Computed values

We ran hybrid DFT (HSE06) on a (11-20)-oriented surface of SnSi2CGe2 (P3m1, No. 156) (3.8 Å slab) and found that its CBM depth below vacuum is 4.08 eV. We ran PBE+D3 on an atomically thin sheet of Sb4Se3S3 (remark: doubtful) and found that its CBM depth below vacuum is 5.02 eV.